Simulation summary

gas-phase reaction Zr(NMe2)2(OH)2 → Zr(NMe2)2(OH) + OH / a collision-limit estimate on ωB97M(2)//PBE0-D3(BJ) (remark: not checked against measurements) / log10 k<sub>∞</sub> (s⁻¹), upper bound, 200 °C -40.7 / log10 k<sub>∞</sub> (s⁻¹), upper bound, 300 °C -30.6 / log10 k<sub>∞</sub> (s⁻¹), upper bound, 400 °C -23.6
the gas-phase ligand exchange IrF6 + AlH3 → IrHF5 + AlH2F / ωB97X-D3(BJ) / 298 K reaction entropy at 1 bar 46.0 J/(mol K) / change in zero-point energy on reaction 4.2 kJ mol⁻¹